## zinc-blende ZnS (F-43m), Al on Zn's site next to Na on Zn's site
DFT-HSE06 results
remark: shallow levels aren't counted
only stable charge: 0 e

## ZnTe (zinc telluride), defect pair of Al at the Zn position and P at the Te position
DFT-HSE06 results
remark: shallow levels aren't counted
only stable charge: 0 e

## wurtzite ZnO (P63mc), Al on Zn's site next to Ga on Zn's site
DFT-HSE06 results
remark: shallow levels aren't counted
only stable charge: 2 e

## cuprite (red copper oxide), defect pair of Na at the Cu position and Na at the Cu position
DFT-HSE06 results
remark: shallow levels aren't counted
only stable charge: 0 e